{"formula": "Si3Ge3N8", "sg": "Pm", "case": "neutral N vacancy (site 7 of 8), 28-atom cell, from the pure elements", "xc": "PBE", "defect formation energy [eV]": 2.8}
{"formula": "InGa3O6", "sg": "Cm", "case": "neutral Ga vacancy (site 1 of 3), 30-atom cell, from the pure elements", "xc": "PBEsol+D3", "remark": "doubtful: it includes the strain energy of another functional's geometry", "defect formation energy [eV]": 9.0}
{"formula": "GaIn2P2As", "sg": "P3m1", "case": "neutral Ga vacancy, 24-atom cell, from the pure elements", "xc": "LDA", "remark": "doubtful", "defect formation energy [eV]": 3.4}
{"formula": "Hf2GeSiTe2", "sg": "P-4m2", "case": "neutral Ge_Si defect, 24-atom supercell, referenced to the pure elements", "xc": "PBEsol", "defect formation energy [eV]": 0.1}
{"formula": "CaFe2PAs", "sg": "I4mm", "case": "neutral V_Fe defect, 25-atom supercell, referenced to the pure elements", "xc": "SevenNet-0 (machine-learned potential)", "defect formation energy [eV]": 1.0}
{"formula": "wurtzite AlN", "sg": "P63mc", "case": "neutral Al_i defect, N-rich environment, 48 atoms per supercell", "xc": "r²SCAN", "defect formation energy [eV]": 13.5}
{"formula": "YGe2SbTe5", "sg": "P3m1", "case": "neutral V_Te defect (next to 3 Ge and 3 Sb), 36-atom supercell, referenced to the pure elements", "xc": "rev-vdW-DF2", "defect formation energy [eV]": 2.3}
{"formula": "Ti2Ga", "sg": "P63/mmc", "case": "neutral Ti vacancy (14-fold site), 36-atom cell, Ti-rich", "xc": "PBEsol", "defect formation energy [eV]": 1.7}
{"formula": "rutile TiO2", "sg": "P42/mnm", "case": "neutral Ti vacancy, 24-atom cell, O-rich", "xc": "revPBE", "remark": "doubtful: it includes the strain energy of another functional's geometry", "defect formation energy [eV]": 5.4}
{"formula": "ordered MgSe0.5Te0.5", "sg": "Pmn21", "case": "neutral Se_Te defect, 32-atom supercell, referenced to the pure elements", "xc": "PBEsol", "defect formation energy [eV]": -0.8}
{"formula": "CdBe4SSe4", "sg": "Imm2", "case": "neutral V_Se defect (3-fold site), 30-atom supercell, referenced to the pure elements", "xc": "r2SCAN+D3(BJ)", "remark": "doubtful: it includes the strain energy of another functional's geometry", "defect formation energy [eV]": 3.9}
{"formula": "ordered Mg0.8Zn0.2O", "sg": "R-3m", "case": "neutral Mg_Zn defect, 40-atom supercell, referenced to the pure elements", "xc": "PBE+D3(BJ)", "remark": "doubtful: it includes the strain energy of another functional's geometry", "defect formation energy [eV]": -2.9}
{"formula": "ordered Hf0.75Ti0.25N", "sg": "Pm-3m", "case": "neutral V_N defect (next to 4 Hf and 2 Ti), 32-atom supercell, referenced to the pure elements", "xc": "PBE", "defect formation energy [eV]": 3.1}
{"formula": "GaSb", "sg": "I-4m2", "case": "neutral V_Sb defect, Ga-rich environment, 32 atoms per supercell", "xc": "PBE", "defect formation energy [eV]": 0.9}
{"formula": "Sc3AlN4", "sg": "C2/m", "case": "neutral Al-on-Sc antisite (site 1 of 2), 32-atom cell, from the pure elements", "xc": "PBE", "defect formation energy [eV]": 1.7}
{"formula": "Hf2Ta3C5", "sg": "Immm", "case": "neutral V_Hf defect, 30-atom supercell, referenced to the pure elements", "xc": "r2SCAN+SOC", "remark": "doubtful: it includes the strain energy of another functional's geometry", "defect formation energy [eV]": 6.1}
{"formula": "CSi9", "sg": "I-4m2", "case": "neutral Li interstitial, 50-atom cell, C-rich", "xc": "r²SCAN", "remark": "doubtful: it includes the strain energy of another functional's geometry", "defect formation energy [eV]": 0.0}
{"formula": "CoNi3Si8", "sg": "Cmmm", "case": "neutral V_Si defect (next to 4 Ni), 24-atom supercell, referenced to the pure elements", "xc": "PBE", "defect formation energy [eV]": 1.2}
{"formula": "GaAlS3", "sg": "R3c", "case": "neutral V_Ga defect, 40-atom supercell, referenced to the pure elements", "xc": "r2SCAN+D3(BJ)-ATM", "remark": "doubtful: it includes the strain energy of another functional's geometry", "defect formation energy [eV]": 5.2}
{"formula": "BaLaAlO4", "sg": "I4mm", "case": "neutral V_Al defect, 35-atom supercell, referenced to the pure elements", "xc": "PBEsol", "defect formation energy [eV]": 10.8}
{"formula": "Ti2CN", "sg": "R-3m", "case": "neutral V_Ti defect (next to 3 C and 3 N), 32-atom supercell, referenced to the pure elements", "xc": "RPBE", "remark": "doubtful: it includes the strain energy of another functional's geometry", "defect formation energy [eV]": 5.4}
{"formula": "ThGeSe", "sg": "I4/mmm", "case": "neutral V_Se defect, 30-atom supercell, referenced to the pure elements", "xc": "r²SCAN", "defect formation energy [eV]": 4.5}
{"formula": "YAl2", "sg": "Fd-3m", "case": "neutral Y vacancy, 24-atom cell, Al-rich", "xc": "WC", "remark": "doubtful: it includes the strain energy of another functional's geometry", "defect formation energy [eV]": 0.6}
{"formula": "rock-salt ScN", "sg": "Fm-3m", "case": "neutral V_N defect, Sc-rich environment, 32 atoms per supercell", "xc": "LDA", "remark": "doubtful: it includes the strain energy of another functional's geometry", "defect formation energy [eV]": -0.7}